Pb2SnCl6 (space group Pnma) / HSE06 hybrid DFT / calculated direct gap Eg^dir 4.38 eV